Calculated properties

Formula  Symmetry  Case  Method  Site spin magnetisation (Voronoi-cell integration) [electrons]
HfSiO4  I41/amd  substitutional Ti on the Hf site (TiHf), charge +1, spin 1/2, about C1 symmetry, nucleus: Hf with 8 O at 2.06 to 2.32 Å, 2.13 Å from the atom with the most spin  DD-PBE0 on HSE06 geometries  -0.013